Calculations on a neutral Al atom on Si's site in clean silicon(001)-2×1 with its top two layers of germanium (2.36 nm² cell) with r²SCAN+rVV10 (remark: this method missed its lab check) yield a ΔE_seg (L9 → L3, trough site between dimer rows), <0 favourable of -0.61 eV, an E_seg, 9th → 4th layer, between dimer rows (negative if favorable) of -0.33 eV, a layer-9-to-layer-4 segregation energy, beneath-dimer-row position, negative values favour segregation of -0.16 eV and an energy of the atom in the sixth layer relative to the ninth layer of -0.09 eV.
Calculations on a neutral Ga atom on Si's site in clean silicon(001)-2×1 with its top two layers of germanium (2.36 nm² cell) with r²SCAN+rVV10 (remark: this method missed its lab check) yield a ΔE_seg (L9 → L3, trough site between dimer rows), <0 favourable of -0.46 eV, an E_seg, 9th → 4th layer, between dimer rows (negative if favorable) of -0.27 eV, a layer-9-to-layer-4 segregation energy, beneath-dimer-row position, negative values favour segregation of -0.11 eV and an energy of the atom in the sixth layer relative to the ninth layer of -0.07 eV.